Computed values

Ba2Au3InGa4 (P-4m2) by BEEF-vdW -> density of states N(E) averaged over approximately EF ± 0.4 eV 0.518 states/eV per atom